Relaxed structures from a DFT study of these cases:
- an O vacancy with added N near the interface of amorphous HfO2 on amorphous In2O3
- an O vacancy near the interface of amorphous HfO2 on amorphous In2O3

They can include metastable forms and reference structures, such as a clean host or a free molecule. Learned potentials proposed many of the starting structures, and made any amorphous part.

A periodic cell (Hf40In52NO157, charge +4, net moment 1 μB), relaxed in r2SCAN:
250
Lattice="11 0 0 0 11 0 0 0 26.2338" pbc="T T T"
O 7.766 3.704 0.024
O 10.862 9.499 0.036
Hf 7.686 8.126 0.289
O 5.784 9.375 0.311
Hf 5.781 5.36 0.359
O 9.535 7.175 0.35
O 0.041 4.551 0.458
In 1.899 5.638 0.544
O 4.036 6.3 0.457
O 1.033 0.82 0.584
In 9.773 0.24 0.655
O 7.69 0.915 0.724
O 2.757 3.65 0.979
O 2.77 9.703 1.087
In 4.117 8.168 1.328
In 5.731 0.268 1.436
In 0.796 2.869 1.42
O 3.803 1.251 1.602
O 6.687 6.953 1.611
O 8.654 9.393 1.666
O 9.911 1.984 1.912
In 10.823 8.297 1.913
O 1.719 7.264 2.012
In 7.925 2.834 2.098
O 5.664 4.498 2.14
In 2.153 0.144 2.474
O 6.134 1.931 2.688
In 4.245 3.013 2.73
O 1.087 4.772 2.91
O 0.266 10.132 3.067
O 8.273 4.641 3.185
O 1.404 1.945 3.291
O 4.375 7.425 3.323
O 5.686 10.138 3.295
In 7.572 9.195 3.383
In 6.465 5.941 3.484
In 10.204 5.306 3.606
O 10.163 7.424 3.739
In 2.439 6.393 3.778
In 10.341 1.428 3.946
O 8.31 1.939 4.117
O 3.581 4.488 4.175
O 7.266 7.555 4.501
O 2.756 10.525 4.489
In 6.397 0.915 4.606
O 4.383 1.977 4.676
In 1.666 3.575 4.659
O 10.514 3.422 4.807
In 4.317 9.01 4.772
In 0.88 9.535 5.021
O 7.974 10.404 4.988
O 2.333 7.999 5.252
In 8.303 3.631 5.399
O 6.434 5.024 5.426
O 1.405 5.547 5.59
In 9.048 7.504 5.646
O 10.841 0.441 5.692
O 9.296 5.48 5.694
In 4.85 3.688 5.836
In 3.281 0.823 6.134
O 6.746 2.427 6.204
O 5.187 10.684 6.156
O 1.93 2.533 6.457
O 4.72 7.884 6.543
O 10.464 8.858 6.478
In 9.127 10.552 6.657
In 10.874 4.824 6.935
In 2.71 6.69 6.995
In 6.081 6.328 7.127
O 7.663 7.849 7.235
O 4.259 5.158 7.295
In 0.442 1.555 7.547
O 4.302 2.276 7.487
O 9.759 3.033 7.463
O 1.997 10.828 7.616
In 5.834 9.329 7.757
In 6.127 1.354 7.85
O 7.534 10.765 8.038
O 1.633 4.926 8.166
O 10.305 6.424 8.187
O 10.284 0.045 8.403
In 3.051 3.543 8.517
In 0.52 9.2 8.543
O 7.372 5.178 8.611
O 1.861 7.626 8.655
In 8.547 7.051 8.978
O 5.759 7.644 9.036
O 4.855 10.926 9.012
In 8.757 3.45 9.295
O 1.625 2.092 9.42
In 2.796 0.252 9.581
O 6.737 2.424 9.575
In 0.765 5.988 9.707
O 9.7 8.792 9.68
In 8.837 10.8 9.945
O 10.409 4.384 10.08
O 4.179 4.06 10.199
In 6.114 4.582 10.173
O 1.451 9.913 10.44
O 9.424 1.801 10.637
In 5.745 0.855 10.8
O 6.959 10.129 10.756
In 6.211 8.147 10.911
In 0.415 2.839 11.081
O 8.071 7.134 11.059
O 3.764 0.853 11.38
O 7.791 4.268 11.36
O 1.619 4.635 11.513
O 0.463 7.073 11.472
O 3.512 7.16 11.775
In 9.741 8.247 11.79
In 3.588 5.032 11.947
O 5.704 6.035 11.946
In 1.967 8.539 11.873
O 9.231 10.29 12.049
In 8.384 2.59 12.393
O 6.774 1.263 12.544
O 1.066 1.572 12.839
In 7.705 5.786 12.832
O 10.254 3.633 12.896
O 6.213 8.71 12.942
In 0.198 5.485 12.964
In 3.198 1.755 13.113
O 4.393 3.42 13.193
In 7.395 10.409 13.235
O 9.454 6.827 13.421
O 0.318 8.981 13.409
In 10.598 10.932 13.448
Hf 4.72 7.492 13.463
O 3.263 8.968 13.494
O 9.312 1.557 14.041
O 7.241 3.697 14.208
O 3.843 5.777 14.222
O 1.487 4.026 14.284
O 6.439 6.252 14.496
Hf 0.168 2.618 14.645
O 8.799 9.486 14.661
O 3.796 0.565 14.762
Hf 5.292 4.287 14.822
O 0.674 6.425 14.836
In 2.315 10.059 14.929
O 0.674 0.446 15.232
O 6.947 0.461 15.239
Hf 10.32 7.992 15.184
Hf 2.3 5.41 15.534
O 5.02 8.097 15.532
Hf 8.023 2.353 15.579
O 9.717 3.708 15.655
O 3.516 3.721 15.946
O 1.145 8.735 15.949
O 8.919 6.554 16.136
N 3.879 8.374 16.134
O 5.924 2.692 16.237
Hf 5.053 0.89 16.342
Hf 6.895 6.85 16.441
Hf 8.161 10.27 16.528
O 9.282 0.988 16.59
O 0.9 2.483 16.63
O 3.267 7.217 16.552
O 5.56 5.298 16.696
O 9.804 9.1 16.927
O 7.072 8.667 17.11
Hf 9.347 4.853 17.265
O 1.76 5.081 17.422
Hf 0.117 0.807 17.471
O 8.027 3.318 17.455
O 3.465 0.994 17.569
Hf 2.548 3.131 17.694
O 6.142 10.935 17.693
Hf 1.873 8.289 17.756
Hf 6.237 4.04 18.051
O 0.194 7.202 18.126
O 7.566 5.707 18.188
O 0.94 10.106 18.314
O 4.442 3.269 18.545
O 8.494 10.389 18.695
O 10.543 4.415 18.771
O 3.258 9.281 18.799
O 1.486 1.664 18.979
Hf 9.932 8.749 18.989
O 10.059 1.546 19.073
O 5.638 7.689 19.079
Hf 6.593 9.495 19.079
Hf 2.851 0.147 19.44
Hf 1.048 5.777 19.45
O 2.667 6.93 19.352
O 8.208 7.955 19.516
O 2.162 3.94 19.645
O 6.032 4.525 20.089
Hf 0.183 2.915 20.162
Hf 6.987 6.513 20.276
O 4.894 10.137 20.289
Hf 3.997 8.085 20.393
Hf 8.884 0.598 20.462
Hf 4.147 3.528 20.548
O 10.327 9.997 20.508
O 7.127 1.802 20.598
O 0.011 7.475 20.579
O 3.809 1.532 20.68
O 7.268 10.222 21.019
O 8.466 5.183 21.084
O 0.249 4.869 21.205
O 1.876 10.711 21.238
O 9.535 2.494 21.358
O 5.386 7.038 21.433
Hf 5.683 0.624 21.618
Hf 7.44 3.529 21.782
Hf 0.741 9.09 21.828
O 3.235 4.694 21.896
O 2.632 8.111 21.924
O 1.104 2.438 21.959
Hf 9.848 6.428 22.066
O 7.852 7.467 22.052
O 5.36 2.83 22.177
O 9.232 0.189 22.468
O 9.96 8.487 22.781
O 4.21 10.959 22.804
Hf 2.432 1.04 22.874
O 6.402 4.941 22.941
Hf 8.077 9.561 22.925
Hf 1.371 4.391 23.005
O 0.742 6.457 23.077
Hf 10.184 1.808 23.332
Hf 6.334 6.921 23.388
O 6.747 0.377 23.49
O 8.141 2.892 23.527
Hf 4.441 4.407 23.574
O 6.144 8.937 23.566
O 2.975 2.83 23.773
O 4.455 6.473 23.824
O 0.761 0.606 23.854
Hf 2.555 7.312 23.946
O 1.121 9.055 23.861
O 10.77 3.68 23.986
O 9.351 6.223 24.038
O 2.514 5.206 24.479
Hf 4.981 10.295 24.587
Hf 10.445 7.914 24.814
O 3.102 0.468 24.898
O 3.485 8.908 24.902
O 8.533 9.029 24.853
O 9.314 1.24 25.069
Hf 7.361 1.846 25.118
O 6.861 6.602 25.335
O 5.111 3.821 25.4
In 9.453 4.686 25.425
O 5.473 1.075 25.615
O 1.261 7.287 25.586
Hf 1.748 10.146 25.588
In 3.605 2.258 25.88

A periodic cell (Hf40In52NO157, charge +4, net moment 1 μB), relaxed in r2SCAN:
250
Lattice="11 0 0 0 11 0 0 0 26.2338" pbc="T T T"
O 7.795 3.691 0.004
O 10.878 9.5 0.013
Hf 5.75 5.395 0.348
O 9.548 7.173 0.321
Hf 7.716 8.132 0.262
O 5.822 9.413 0.283
O 0.069 4.553 0.399
In 1.902 5.662 0.51
O 4.022 6.352 0.454
O 1.049 0.813 0.596
In 9.811 0.251 0.663
O 7.708 0.925 0.735
O 2.762 3.668 0.983
O 2.798 9.673 1.105
In 4.237 8.207 1.349
In 5.734 0.299 1.424
In 0.795 2.897 1.438
O 3.795 1.256 1.593
O 6.628 7.029 1.602
O 8.666 9.392 1.657
O 9.913 2.004 1.919
In 10.791 8.301 1.911
O 1.633 7.222 2.011
In 7.917 2.842 2.084
O 5.633 4.535 2.127
In 2.145 0.139 2.476
O 6.112 1.96 2.684
In 4.222 3.029 2.721
O 1.013 4.729 2.911
O 0.247 10.135 3.052
O 8.229 4.658 3.175
O 1.381 1.939 3.307
O 4.35 7.427 3.343
O 5.658 10.142 3.266
In 7.557 9.212 3.365
In 6.403 5.976 3.479
In 10.161 5.335 3.616
O 10.095 7.452 3.743
In 2.4 6.392 3.755
In 10.312 1.453 3.963
O 8.274 1.952 4.109
O 3.532 4.494 4.161
O 7.205 7.585 4.487
O 2.714 10.533 4.508
In 6.352 0.922 4.613
O 4.349 1.98 4.674
In 1.623 3.577 4.665
In 4.279 9.018 4.798
O 10.461 3.432 4.866
In 0.82 9.539 5.016
O 7.923 10.418 4.99
O 2.284 8.008 5.219
In 8.209 3.665 5.356
O 6.369 5.04 5.423
O 1.335 5.568 5.554
O 10.784 0.443 5.702
O 9.221 5.5 5.662
In 8.967 7.522 5.663
In 4.797 3.69 5.836
In 3.236 0.833 6.154
O 6.709 2.424 6.219
O 5.131 10.677 6.17
O 1.887 2.538 6.46
O 10.404 8.862 6.484
O 4.633 7.897 6.594
In 9.061 10.556 6.67
In 10.797 4.839 6.887
In 2.639 6.709 6.954
In 5.997 6.327 7.161
O 7.565 7.868 7.215
O 4.169 5.173 7.256
O 4.253 2.304 7.501
In 0.383 1.577 7.561
O 9.772 3.079 7.574
O 1.934 10.87 7.654
In 5.745 9.341 7.822
In 6.076 1.392 7.902
O 1.537 4.948 8.139
O 7.457 10.77 8.075
O 10.071 6.31 8.241
O 10.198 0.068 8.412
In 2.989 3.593 8.52
O 7.296 5.154 8.631
O 1.743 7.654 8.581
In 0.459 9.276 8.561
In 8.339 7.119 9.032
O 4.775 10.949 9.047
O 5.799 7.654 9.091
O 1.56 2.14 9.419
In 8.816 3.613 9.373
In 2.735 0.318 9.628
In 0.661 6.068 9.623
O 6.661 2.379 9.662
O 9.613 8.8 9.653
In 8.7 10.815 9.939
O 4.081 4.207 10.162
In 6.078 4.456 10.202
O 10.433 4.502 10.349
O 1.431 9.92 10.447
O 9.405 1.841 10.598
In 5.633 0.847 10.879
O 6.783 10.064 10.875
In 0.429 2.808 11.124
O 7.922 7.207 11.128
In 5.895 8.013 11.085
O 3.65 1.051 11.412
O 7.833 4.273 11.359
O 0.463 7.13 11.41
O 1.698 4.641 11.642
O 5.708 5.873 11.845
In 9.653 8.242 11.751
In 1.927 8.594 11.93
In 3.648 5.228 11.962
O 3.704 7.428 11.974
O 9.141 10.299 11.983
In 8.369 2.569 12.356
O 6.738 1.287 12.578
In 0.043 5.465 12.743
O 0.949 1.445 12.813
O 10.267 3.568 12.946
In 7.575 5.796 12.879
In 3.061 2.036 13.144
O 6.037 8.703 13.097
O 4.437 3.58 13.206
In 7.309 10.367 13.175
O 0.182 8.918 13.344
O 9.377 6.784 13.379
In 10.488 10.876 13.405
O 3.043 9.179 13.615
O 9.232 1.528 14.014
Hf 4.5 7.841 13.974
O 1.654 3.655 14.21
O 7.247 3.856 14.26
O 3.747 5.916 14.325
Hf 0.095 2.513 14.635
O 6.301 6.436 14.65
O 8.787 9.472 14.589
O 0.598 6.235 14.685
O 3.599 0.863 14.792
Hf 5.277 4.353 14.875
Hf 10.336 7.921 15.096
In 2.198 10.313 15.062
O 6.963 0.447 15.2
O 0.467 0.421 15.258
Hf 2.177 5.178 15.359
Hf 7.974 2.334 15.544
O 4.928 9.564 15.502
O 9.735 3.644 15.652
O 1.216 8.576 15.8
O 3.576 3.724 15.963
O 8.984 6.444 16.141
Hf 5.072 0.77 16.249
O 5.921 2.646 16.189
O 3.823 7.835 16.26
N 3.971 9.188 16.349
Hf 7.031 6.778 16.548
Hf 8.18 10.238 16.464
O 9.248 0.98 16.577
O 0.944 2.453 16.623
O 5.611 5.286 16.793
O 9.771 8.974 16.831
O 7.009 8.647 17.021
Hf 9.391 4.753 17.272
O 1.812 5.112 17.317
O 8.049 3.246 17.443
Hf 0.085 0.833 17.491
O 3.533 0.986 17.591
Hf 2.002 8.27 17.617
Hf 2.609 3.105 17.677
O 6.235 10.965 17.695
Hf 6.275 3.963 18.071
O 0.344 7.235 18.081
O 0.922 10.058 18.073
O 7.66 5.615 18.243
O 4.477 3.236 18.559
O 8.583 10.355 18.641
O 10.634 4.425 18.755
Hf 10.024 8.735 18.909
O 1.504 1.639 18.996
O 3.111 9.265 18.954
Hf 6.655 9.507 19.043
O 10.056 1.61 19.063
O 5.704 7.692 19.064
O 2.825 6.85 19.217
Hf 1.138 5.795 19.402
O 8.289 7.923 19.442
Hf 2.924 0.188 19.454
O 2.214 3.945 19.598
O 6.075 4.506 20.097
Hf 0.234 2.932 20.171
O 4.949 10.141 20.23
Hf 7.055 6.51 20.256
Hf 8.937 0.588 20.439
Hf 4.043 8.036 20.36
O 10.422 10.006 20.425
O 0.08 7.464 20.534
O 7.178 1.798 20.594
Hf 4.196 3.539 20.55
O 3.877 1.538 20.683
O 7.327 10.216 20.981
O 8.515 5.175 21.088
O 0.321 4.883 21.182
O 1.913 10.743 21.255
O 9.586 2.489 21.361
O 5.441 7.001 21.419
Hf 5.727 0.618 21.595
Hf 7.481 3.524 21.782
Hf 0.796 9.099 21.782
O 3.268 4.699 21.89
O 2.67 8.076 21.879
O 1.166 2.452 21.953
Hf 9.906 6.435 22.033
O 7.897 7.478 22.014
O 5.402 2.83 22.179
O 9.293 0.171 22.432
O 10.009 8.497 22.736
O 4.249 10.968 22.788
Hf 2.459 1.039 22.888
Hf 8.113 9.559 22.898
Hf 1.404 4.396 23.001
O 6.45 4.926 22.959
O 0.765 6.463 23.079
Hf 10.212 1.803 23.334
Hf 6.388 6.913 23.368
O 6.792 0.365 23.466
O 8.179 2.88 23.525
O 6.178 8.929 23.541
Hf 4.479 4.409 23.57
O 3.007 2.837 23.782
O 4.505 6.473 23.817
O 1.17 9.074 23.821
O 0.789 0.629 23.871
Hf 2.602 7.324 23.926
O 10.789 3.687 23.955
O 9.366 6.239 24.004
O 2.546 5.225 24.469
Hf 5.02 10.301 24.566
Hf 10.481 7.923 24.778
O 8.562 9.02 24.822
O 3.13 0.455 24.904
O 3.529 8.912 24.879
O 9.334 1.213 25.061
Hf 7.394 1.844 25.118
O 6.885 6.599 25.334
O 5.106 3.846 25.414
In 9.462 4.697 25.393
O 5.497 1.096 25.592
O 1.304 7.335 25.562
Hf 1.785 10.116 25.598
In 3.605 2.263 25.879

A periodic cell (Hf40In52NO157, charge +1), relaxed in r2SCAN:
250
Lattice="11 0 0 0 11 0 0 0 26.2338" pbc="T T T"
O 10.891 9.471 0.035
Hf 7.7 8.144 0.223
Hf 5.496 5.517 0.274
O 9.505 7.124 0.265
O 5.852 9.477 0.252
O 10.944 4.551 0.454
O 3.81 6.491 0.514
In 9.819 0.208 0.623
O 1.077 0.817 0.566
O 7.734 0.85 0.735
In 1.743 5.692 0.718
O 2.708 3.68 0.982
O 2.804 9.685 1.143
In 5.736 0.35 1.387
In 0.765 2.868 1.381
In 4.33 8.301 1.438
O 3.79 1.282 1.589
O 6.45 7.233 1.654
O 8.675 9.322 1.676
O 9.915 1.953 1.878
In 10.714 8.348 1.932
In 7.951 2.856 2.025
O 5.545 4.639 2.054
O 1.507 7.307 2.143
In 2.147 0.155 2.474
O 6.115 2.035 2.627
In 4.2 3.078 2.686
O 1.051 4.794 2.883
O 8.244 4.706 3.037
O 0.205 10.205 3.099
O 5.63 10.156 3.209
O 1.386 1.96 3.275
In 7.478 9.147 3.333
In 6.476 5.93 3.428
O 4.257 7.482 3.409
In 10.157 5.318 3.585
O 10.012 7.431 3.733
In 2.369 6.45 3.829
In 10.306 1.389 3.899
O 8.272 1.967 4.069
O 3.517 4.498 4.177
In 6.366 0.931 4.542
O 7.157 7.547 4.511
O 2.705 10.54 4.496
O 4.363 1.976 4.628
O 10.449 3.408 4.712
In 1.591 3.596 4.653
In 4.257 9.027 4.855
O 7.93 10.405 4.915
In 0.828 9.584 5.061
O 2.261 8.039 5.329
O 6.428 4.984 5.385
In 8.316 3.571 5.465
O 1.306 5.566 5.581
In 8.974 7.497 5.635
O 10.748 0.462 5.696
O 9.258 5.466 5.678
In 4.821 3.683 5.799
In 3.237 0.849 6.114
O 5.14 10.662 6.13
O 6.715 2.376 6.189
O 1.862 2.543 6.443
O 10.396 8.859 6.469
O 4.66 7.873 6.616
In 9.039 10.528 6.639
In 10.79 4.912 7.017
In 2.663 6.698 7.015
In 6.053 6.292 7.114
O 4.21 5.151 7.238
O 7.618 7.85 7.198
O 4.249 2.283 7.449
O 9.681 3.062 7.406
In 0.363 1.551 7.534
O 1.921 10.838 7.57
In 6.048 1.31 7.824
In 5.8 9.282 7.828
O 7.463 10.733 8.028
O 1.598 4.994 8.149
O 10.165 6.466 8.288
O 10.188 0.041 8.394
In 2.975 3.548 8.491
O 7.329 5.101 8.563
O 1.79 7.659 8.641
In 0.414 9.197 8.583
O 4.77 10.874 8.956
In 8.339 7.099 9.063
O 5.911 7.572 9.06
In 8.729 3.428 9.309
O 1.554 2.094 9.366
In 2.718 0.247 9.541
O 6.68 2.324 9.558
In 0.732 6.03 9.737
O 9.622 8.797 9.709
O 10.462 4.332 9.951
In 8.717 10.761 9.973
In 6.06 4.411 10.117
O 4.064 4.086 10.15
O 1.404 9.925 10.461
O 9.391 1.767 10.623
O 6.826 9.965 10.734
In 5.694 0.723 10.793
In 0.396 2.872 11.068
O 7.953 7.22 11.144
In 5.792 7.941 11.071
O 3.706 0.926 11.274
O 7.841 4.196 11.273
O 1.659 4.71 11.507
O 0.505 7.129 11.488
O 5.735 5.816 11.672
O 3.687 7.433 11.681
In 9.704 8.225 11.822
In 3.655 5.284 11.9
In 2.004 8.609 11.961
O 9.135 10.28 12.071
In 8.334 2.548 12.408
O 6.77 1.162 12.488
O 1.056 1.621 12.749
In 7.657 5.774 12.735
In 3.173 2.002 12.927
O 10.248 3.653 12.854
In 0.228 5.503 12.984
O 5.961 8.695 13.012
O 4.456 3.561 13.071
In 7.307 10.257 13.215
O 0.213 9.014 13.334
In 10.607 10.997 13.332
O 9.461 6.738 13.392
O 3.16 9.11 13.688
O 9.321 1.566 14.033
O 3.865 5.86 14.091
O 7.248 3.595 14.181
Hf 4.613 7.8 14.244
O 1.493 4.094 14.284
O 6.432 6.163 14.434
O 3.865 0.897 14.523
Hf 0.155 2.694 14.611
O 8.708 9.298 14.711
Hf 5.319 4.284 14.758
O 0.726 6.504 14.812
In 2.347 10.45 15.006
O 7.005 0.373 15.126
O 0.595 0.595 15.144
Hf 10.392 8.042 15.184
Hf 2.386 5.589 15.535
Hf 8.015 2.278 15.601
O 9.693 3.665 15.687
O 5.782 8.443 15.671
O 1.112 8.949 15.834
O 3.553 3.847 15.921
Hf 5.162 0.644 16.096
O 3.28 7.366 16.15
O 5.897 2.608 16.196
O 9.02 6.537 16.176
Hf 6.958 6.936 16.375
O 9.234 0.874 16.624
O 0.921 2.504 16.609
Hf 8.172 10.123 16.553
O 5.629 5.349 16.652
N 3.562 10.382 16.858
O 9.904 9.094 16.975
Hf 9.31 4.836 17.293
O 1.821 5.105 17.414
Hf 2.284 8.576 17.429
Hf 0.134 0.829 17.463
O 3.53 0.79 17.483
O 7.993 3.284 17.465
O 6.414 10.943 17.531
Hf 2.538 3.214 17.619
O 7.407 8.475 17.59
Hf 6.18 3.994 17.977
O 0.727 7.42 18.127
O 7.547 5.681 18.213
O 1.106 10.233 18.263
O 4.406 3.146 18.517
O 10.609 4.495 18.737
O 1.565 1.67 18.922
O 8.589 10.264 18.852
Hf 10.223 8.704 18.993
O 10.108 1.564 19.065
Hf 6.575 9.7 19.104
Hf 1.227 5.84 19.387
O 3.049 8.961 19.373
Hf 2.868 0.055 19.484
O 5.789 7.899 19.488
O 2.132 3.894 19.625
O 3.186 6.217 19.618
O 9.043 7.307 19.815
O 4.935 10.721 19.878
O 6.048 4.481 20.011
Hf 0.244 2.952 20.133
Hf 7.135 6.444 20.184
Hf 8.959 0.57 20.467
Hf 4.089 3.615 20.501
O 10.493 9.989 20.512
O 7.213 1.786 20.594
O 0.466 7.515 20.619
Hf 4.023 7.615 20.611
O 3.633 1.652 20.828
O 7.188 10.24 21.044
O 0.28 4.949 21.154
O 8.409 5.153 21.231
O 9.595 2.498 21.338
O 1.949 10.716 21.291
Hf 5.623 0.755 21.526
O 5.518 6.591 21.566
Hf 7.466 3.475 21.819
Hf 9.862 6.571 21.837
Hf 0.883 9.088 21.869
O 1.096 2.483 21.987
O 3.204 4.672 21.955
O 7.83 7.602 21.968
O 5.384 2.841 22.102
O 2.781 7.984 22.156
O 9.248 0.174 22.442
O 10.015 8.532 22.706
O 4.269 10.894 22.734
Hf 2.501 1.074 22.847
Hf 8.037 9.562 22.905
Hf 1.307 4.472 23.006
O 6.493 4.736 23.209
O 0.583 6.458 23.208
Hf 10.245 1.794 23.293
Hf 6.586 6.75 23.4
O 6.773 0.293 23.518
O 8.214 2.75 23.492
Hf 4.454 4.394 23.589
O 6.178 8.788 23.648
O 0.818 0.573 23.799
O 3.031 2.808 23.823
O 9.116 6.274 23.868
O 1.178 8.998 23.922
O 10.754 3.676 24.005
O 4.643 6.397 24.069
Hf 2.668 7.281 24.13
O 2.525 5.211 24.448
Hf 5.054 10.286 24.542
Hf 10.466 7.849 24.726
O 8.58 9.023 24.827
O 3.156 0.424 24.868
O 9.389 1.143 25.038
O 3.55 8.904 24.981
Hf 7.45 1.766 25.103
In 9.389 4.763 25.339
O 4.986 3.873 25.492
O 6.921 6.526 25.458
O 5.502 1.123 25.579
O 1.239 7.258 25.641
Hf 1.805 10.113 25.604
In 3.574 2.247 25.875
O 7.861 3.562 26.174

A periodic cell (Hf40In52NO157, net moment 1 μB), relaxed in r2SCAN:
250
Lattice="11 0 0 0 11 0 0 0 26.2338" pbc="T T T"
O 10.892 9.506 0.027
Hf 7.712 8.178 0.21
O 5.862 9.502 0.245
Hf 5.534 5.522 0.295
O 9.52 7.159 0.257
O 10.977 4.586 0.428
O 3.857 6.504 0.538
In 9.838 0.247 0.616
O 1.085 0.84 0.572
In 1.783 5.718 0.628
O 7.741 0.886 0.737
O 2.72 3.699 0.991
O 2.814 9.681 1.145
In 5.739 0.369 1.382
In 0.771 2.915 1.413
In 4.364 8.322 1.453
O 3.787 1.29 1.59
O 6.483 7.257 1.668
O 8.678 9.348 1.669
O 9.92 1.988 1.881
In 10.712 8.344 1.915
In 7.945 2.874 2.027
O 5.564 4.644 2.073
O 1.49 7.269 2.122
In 2.143 0.16 2.468
O 6.108 2.044 2.632
In 4.196 3.087 2.687
O 1.03 4.761 2.896
O 8.249 4.72 3.045
O 0.208 10.196 3.087
O 5.623 10.15 3.187
O 1.381 1.955 3.291
In 7.477 9.142 3.319
In 6.483 5.941 3.444
O 4.258 7.483 3.414
In 10.16 5.327 3.61
O 9.998 7.442 3.733
In 2.365 6.437 3.809
In 10.296 1.398 3.9
O 8.262 1.973 4.065
O 3.506 4.504 4.175
In 6.353 0.928 4.541
O 7.145 7.563 4.525
O 2.696 10.536 4.495
O 4.343 1.981 4.623
O 10.436 3.404 4.736
In 1.581 3.594 4.668
In 4.25 9.024 4.865
O 7.926 10.411 4.895
In 0.817 9.578 5.053
O 2.249 8.029 5.312
O 6.419 4.99 5.394
In 8.306 3.567 5.476
O 1.279 5.567 5.576
In 8.959 7.496 5.646
O 10.733 0.453 5.688
O 9.245 5.466 5.686
In 4.813 3.685 5.797
In 3.223 0.843 6.118
O 5.13 10.668 6.12
O 6.697 2.375 6.183
O 1.842 2.536 6.455
O 10.383 8.856 6.465
O 4.643 7.887 6.631
In 9.02 10.524 6.629
In 10.768 4.895 7.031
In 2.639 6.697 7.009
In 6.026 6.293 7.131
O 4.184 5.153 7.225
O 7.606 7.845 7.213
O 4.236 2.292 7.436
O 9.651 3.041 7.399
In 0.342 1.532 7.536
O 1.898 10.835 7.567
In 6.022 1.304 7.818
In 5.789 9.276 7.877
O 7.44 10.736 7.997
O 1.582 4.991 8.142
O 10.151 6.462 8.292
O 10.158 0.025 8.393
In 2.949 3.535 8.486
O 7.309 5.074 8.556
O 1.764 7.652 8.635
In 0.378 9.179 8.588
O 4.715 10.882 8.933
In 8.319 7.073 9.07
O 5.875 7.523 9.054
In 8.701 3.391 9.311
O 1.53 2.082 9.363
In 2.679 0.238 9.556
O 6.652 2.294 9.56
In 0.719 6.011 9.744
O 9.592 8.784 9.72
O 10.449 4.297 9.911
In 8.675 10.734 9.982
O 4.039 4.063 10.143
In 6.035 4.385 10.111
O 1.363 9.911 10.46
O 9.365 1.732 10.623
O 6.761 9.911 10.591
In 5.655 0.67 10.792
In 0.373 2.857 11.07
O 7.919 7.189 11.139
In 5.763 7.915 11.072
O 3.674 0.903 11.296
O 7.822 4.159 11.257
O 1.629 4.707 11.485
O 0.46 7.117 11.484
O 3.65 7.402 11.612
O 5.714 5.788 11.66
In 9.651 8.207 11.838
In 3.635 5.259 11.903
In 1.975 8.579 11.946
O 9.044 10.249 12.1
In 8.3 2.513 12.409
O 6.748 1.106 12.469
O 1.026 1.588 12.733
In 7.633 5.729 12.729
O 10.225 3.628 12.833
In 3.15 1.988 12.965
In 0.194 5.481 12.983
O 5.906 8.719 12.997
O 4.453 3.538 13.069
O 0.16 8.994 13.333
In 7.251 10.259 13.339
In 10.574 10.981 13.316
O 9.424 6.709 13.385
O 3.12 9.073 13.652
O 9.294 1.545 14.028
O 7.237 3.591 14.15
O 3.841 5.842 14.06
O 1.493 4.035 14.239
Hf 4.582 7.781 14.264
O 6.418 6.168 14.407
O 3.797 0.93 14.599
Hf 0.137 2.661 14.608
Hf 5.305 4.279 14.769
O 0.685 6.452 14.807
O 8.659 9.274 14.758
In 2.348 10.4 15.022
O 0.581 0.556 15.139
O 6.95 0.417 15.186
Hf 10.393 8.038 15.195
Hf 2.357 5.522 15.529
Hf 7.969 2.287 15.612
O 9.694 3.684 15.651
O 5.795 8.423 15.654
O 1.128 8.858 15.81
O 3.548 3.843 15.912
O 3.299 7.266 16.118
O 5.917 2.692 16.235
O 9.057 6.569 16.182
Hf 4.993 0.692 16.279
Hf 6.988 6.964 16.344
O 9.217 0.913 16.619
O 0.914 2.502 16.598
O 5.668 5.4 16.631
Hf 8.149 10.171 16.568
N 3.732 9.989 16.669
O 9.942 9.201 16.984
Hf 9.35 4.844 17.265
Hf 0.124 0.851 17.449
O 1.79 5.109 17.412
Hf 2.335 8.505 17.39
O 8.037 3.314 17.467
O 7.43 8.497 17.587
O 6.403 10.98 17.57
O 3.635 1.275 17.654
Hf 2.577 3.157 17.666
Hf 6.237 4.082 17.98
O 0.673 7.425 18.133
O 1.322 10.332 18.061
O 7.586 5.725 18.212
O 4.402 3.544 18.541
O 10.591 4.512 18.759
O 8.565 10.285 18.866
O 1.478 1.695 18.957
Hf 10.186 8.688 18.975
O 10.059 1.601 19.054
Hf 6.571 9.71 19.109
O 3.048 8.993 19.341
Hf 2.898 0.128 19.364
Hf 1.22 5.847 19.372
O 5.794 7.901 19.468
O 3.178 6.244 19.618
O 2.116 3.904 19.652
O 9.032 7.333 19.841
O 4.929 10.729 19.875
Hf 0.216 2.98 20.129
O 6.154 4.513 20.071
Hf 7.142 6.462 20.202
Hf 8.939 0.608 20.446
O 10.556 10.032 20.413
Hf 4.093 3.726 20.516
O 7.206 1.827 20.591
O 0.47 7.543 20.622
Hf 4.017 7.665 20.576
O 3.685 1.74 20.745
O 7.168 10.278 21.052
O 0.281 4.985 21.172
O 1.993 10.782 21.242
O 9.576 2.538 21.343
O 8.437 5.198 21.271
Hf 5.593 0.819 21.476
O 5.505 6.632 21.561
Hf 7.463 3.526 21.812
Hf 9.886 6.609 21.844
Hf 0.905 9.155 21.815
O 1.088 2.522 21.99
O 3.196 4.753 21.991
O 7.824 7.64 21.985
O 5.373 2.9 22.122
O 2.789 8.051 22.125
O 9.273 0.19 22.406
O 10.029 8.582 22.678
O 4.286 10.979 22.734
Hf 2.481 1.109 22.825
Hf 8.034 9.603 22.899
Hf 1.309 4.5 23.016
O 6.496 4.782 23.227
O 0.619 6.501 23.218
Hf 10.234 1.831 23.281
Hf 6.554 6.799 23.392
O 8.203 2.78 23.495
O 6.805 0.317 23.561
Hf 4.459 4.419 23.606
O 6.168 8.831 23.646
O 0.81 0.611 23.775
O 3.017 2.846 23.821
O 9.164 6.322 23.882
O 1.185 9.053 23.882
O 10.745 3.708 24.002
O 4.618 6.433 24.047
Hf 2.663 7.321 24.082
O 2.502 5.248 24.502
Hf 5.054 10.33 24.532
Hf 10.48 7.9 24.702
O 8.591 9.053 24.816
O 3.141 0.445 24.864
O 9.391 1.17 25.031
O 3.558 8.932 24.951
Hf 7.45 1.787 25.095
In 9.396 4.8 25.343
O 4.98 3.901 25.508
O 6.917 6.566 25.451
O 5.492 1.16 25.585
O 1.274 7.363 25.636
Hf 1.818 10.105 25.604
In 3.555 2.261 25.874
O 7.857 3.61 26.182
